## K2GaF5 (space group P4/mmm)
r²SCAN+D3(BJ)-ATM results
static relative permittivity: 6

## thortveitite-type Sc2Si2O7, ε_[001] = +1%, uniaxial
r²SCAN+D3(BJ)-ATM results
static relative permittivity: 10

## chalcopyrite BeCN2
GGA-PBEsol results
static relative permittivity: 7

## Mg3Zn2Se5 (space group I-4m2), ε_[110] = +2%, uniaxial
GGA-PBEsol results
static relative permittivity: 8

## YScIn2N4 (space group P-42m)
r²SCAN results
static relative permittivity: 12

## CaBi2TiO6 (space group R3), under 6 GPa
r²SCAN results
static relative permittivity: 37

## KAlSnO4 (space group I-4)
GGA-PBEsol results
static relative permittivity: 7

## Ga5InN6 (space group P3m1)
r²SCAN results
remark: doubtful
static relative permittivity: 11